Q: What does r2SCAN+rVV10 give for monoclinic AsI3Sr3 in P21/m?
A: The average volume per atom is 39.4 Å3/atom.

Q: What does r²SCAN give for rhombohedral F3PbTl in R3c?
A: The conduction-band effective mass is 1.00 m₀.

Q: What does r2SCAN+U give for orthorhombic CoF8GaLi2 in Cmmm?
A: The net spin moment is 0.00 Bohr magnetons per atom.

Task: estimate the r2SCAN with spin–orbit coupling result for tetragonal K2NaNbSe4 in I-42m.
Answer: SOC-induced split-off energy of the valence band 0.20 eV, spin splitting of the valence band 0.00 meV, VB spin-splitting coefficient α 0.06 eV Å and spin-orbit-induced spin splitting in the conduction band 0.00 meV

Task: estimate the r²SCAN result for tetragonal IrMg2Pd in P4/mmm.
Answer: interband ε2 at 3 eV 9.6 and interband ε2 at 5 eV 5.6

Q: What does r²SCAN give for tetragonal BaInSr in I4mm?
A: The average volume per atom is 44.4 Å3/atom.

Task: estimate the r²SCAN result for Zr4IrBi2 in I4/mcm.
Answer: bulk modulus B0 89 GPa

Q: What does r²SCAN give for tetragonal Be2O7SiY2 in P-421m?
A: The bulk/shear modulus ratio is 1.78, the longitudinal speed of sound is 8.26 km/s, the shear sound velocity is 4.68 km/s, the mean sound speed is 5.20 km/s, the Debye temperature is 707 K and the κL,min is 2.0 W/(m·K).

Q: What does r2SCAN+rVV10 give for rhombohedral AuCsIRb in R3m?
A: The average volume per atom is 47.2 Å3/atom.

Q: What does r2SCAN shifted to the HSE06 gap give for monoclinic Ba4O9Ta2 in C2/c?
A: The lowest photon energy with direct absorption coefficient α_dir ≥ 1 μm⁻¹ is 5.31 eV, the theoretical absorption threshold measured from the band-gap energy is 0.33 eV, the lowest photon energy with direct absorption coefficient α_dir ≥ 10 μm⁻¹ is 5.63 eV, the coefficient of direct absorption for 589 nm light is 0.00 per μm and the theoretical maximum power conversion efficiency of a 0.5 μm thick solar cell from direct absorption is 0.0 %.

Task: estimate the r2SCAN with spin–orbit coupling result for Ca3Sn2S7 in Ima2.
Answer: r2SCAN+SOC band gap 2.49 eV

Task: estimate the r²SCAN result for rhombohedral AlMg2Zn3 in R-3m.
Answer: (ρλ)_max (worst transport axis) 11.0 ×10⁻¹⁶ Ω m²